## V13O16 (space group Cm)
r2SCAN results
remark: the magnetic order is undecided
total magnetic moment per atom: 0.2 μB/atom

## TlPbF3 (space group R3m)
r²SCAN+rVV10 results
total magnetic moment per atom: 0.0 μB/atom

## RuGaAl (space group I4mm, #107)
r2SCAN results
total magnetic moment per atom: 0.0 μB/atom

## Hf₄Al₃SiC₇ (space group P3m1, #156)
r2SCAN results
total magnetic moment per atom: 0.0 μB/atom

## Ca₃LaO₄ (space group I4₁32, #214)
r2SCAN results
total magnetic moment per atom: 0.0 μB/atom

## Y₅Th₃B₂₀ (space group P1, #1)
r2SCAN results
total magnetic moment per atom: 0.0 μB/atom

## Li₂Ca₃Pr₃Zn₄ (space group P4/mmm, #123)
r2SCAN results
remark: 4f moments left out; the magnetic order is undecided
total magnetic moment per atom: 0.0 μB/atom

## NiRhIn₂ (space group Fm3̄m, #225)
PBEsol results
total magnetic moment per atom: 0.0 μB/atom

## Ti₄GaC₃ MAX phase
r2SCAN results
total magnetic moment per atom: 0.0 μB/atom

## Cu₂CdGeSeS₃ (space group Cm, #8)
r2SCAN results
total magnetic moment per atom: 0.0 μB/atom

## Mg₄BeSe₅ (space group I4̄, #82)
r²SCAN+rVV10 results
total magnetic moment per atom: 0.0 μB/atom

## K2Sn2O3 (space group Pmmn)
r²SCAN+rVV10 results
total magnetic moment per atom: 0.0 μB/atom

## LiGaGe2Si5As2 (space group P21/m)
r²SCAN+rVV10 results
total magnetic moment per atom: 0.0 μB/atom

## Sr₂YBiO₆ (space group P2₁/c, #14)
r2SCAN results
total magnetic moment per atom: 0.0 μB/atom

## Ca₂InO(OH)₃ (space group R3m, #160)
HSEsol results
total magnetic moment per atom: 0.0 μB/atom

## ludwigite-type Cu₂FeO₂(BO₃)
r²SCAN+U results
total magnetic moment per atom: 0.0 μB/atom